Calculated properties

double perovskite Ba$_{2}$MgTeO$_{6}$ | DFT-r2SCAN | magnetic moment 0.00 μB per atom
Ga$_{2}$PSCl (space group P3m1) | r2SCAN+D4 | magnetic moment 0.00 μB per atom
BN (space group P42/mnm) | r2SCAN+D4 | magnetic moment 0.00 μB per atom
AgAuSe (space group Fmmm) | DFT-HSE06 | magnetic moment 0.00 μB per atom
LiSm(CO$_{3}$)$_{2}$ (space group R$\bar{3}$) | DFT-r2SCAN (remark: 4f moments left out) | magnetic moment 0.00 μB per atom
Cs$_{2}$GeTe$_{2}$S (space group P$\bar{1}$) | r2SCAN+rVV10 | magnetic moment 0.00 μB per atom
Li3PdH4 (space group Pm-3m) | DFT-r2SCAN | magnetic moment 0.00 μB per atom
Sr$_{2}$SiSe$_{3}$S (space group P2$_{1}$) | r2SCAN+rVV10 | magnetic moment 0.00 μB per atom